Simulation summary

We ran r2SCAN on InAl2NAs2 (Imm2) (-2.25% biaxial strain in the (100) plane) and found that its lowest optical phonon at the zone centre (negative if imaginary) is 104.7 cm⁻¹.